Task: estimate the WC result for Mo2GaC MAX phase in P63/mmc (under -0.75% of biaxial strain in the (0001) plane (on the ordered crystal's own axes)).
Answer: density of states within about 0.4 eV of the Fermi level 0.578 states/eV per atom

Q: What does DFT-PBEsol give for In3Ta5 in Im-3m, cubic (remark: doubtful: the cell and its end members may not have kept one structure)?
A: The energy of mixing from Ta and In in the Im-3m structure is 271.3 meV/atom.

Task: estimate the r²SCANh result for BaSrCd4P4 in C2/m.
Answer: calculated band gap 1.78 eV

Q: What does HSE06@PBE give for a two-dimensional (2D) nanosheet of GaInSSe in P3m1, trigonal (N = 4 layers)?
A: The calculated band gap is 1.45 eV.

Q: What does PET-OMat-S (machine-learned potential) give for Mo7RuN8 in P-3m1?
A: The bulk modulus is 339 GPa.

Task: estimate the DFT-r2SCAN result for Ta2NbW3C5 in P1.
Answer: density of states within about 0.4 eV of the Fermi level 0.366 states/eV per atom and energy of mixing from Nb3W3C5 and Ta3W3C5 in the Cm structure 1.776 meV/atom

Q: What does DFT-PBE give for ZrTaCN in R3m?
A: The calculated band gap is 0.00 eV.

Q: What does DFT (LDA) give for a (11-20)-oriented surface of Hg2CdTe3 in P3m1, trigonal (slab thickness = 9.2 Å)?
A: The electron affinity is 4.28 eV.